Compound  Space group  Theory  Result
Cd2 Hg1 S2 Se1  P3m1  Stillinger-Weber (force field)  volume 25.8 Å³ per atom
Al5 Ta3  P4/mmm  rSCAN  density of states within about 0.4 eV of the Fermi level 0.391 states/eV per atom